First-principles data

| Compound | Case | Method | Remark | Activation energy of non-dissociative desorption at 250 °C (Arrhenius) [eV] | Decadic logarithm of the molecular desorption rate constant in s⁻¹ at 150 °C | Decadic logarithm of the molecular desorption rate constant in s⁻¹ at 250 °C |
|---|---|---|---|---|---|---|
| SiOCH, modeled as methylated amorphous SiO2 with 2.8 Si-CH3 and 1.4 OH per nm² | dicarbonyl(methylcyclopentadienyl)(nitrosyl)molybdenum adsorbed, 1.45 nm² supercell | transition-state theory on rev-vdW-DF2//r2SCAN+rVV10 | not checked against measurements; one patch of a glass that a learned potential made; the slab may have a lower form | 0.62 | 11.2 | 12.6 |